First-principles data

At the PET-OMAD-S (machine-learned potential) level, chalcopyrite ZnGeSb₂ in #122 (+3% isotropic strain within the (001) plane) shows a minimum optical phonon frequency ω_min at the Γ point (imaginary modes negative) of 52.40 1/cm.